First-principles data

r²SCAN+rVV10 run on RbGeTaS5 in P-1 finished: Ge–S nearest-neighbor distance = 2.19 Å, Ta–S nearest-neighbor distance = 2.31 Å, Rb–S nearest-neighbor distance = 3.38 Å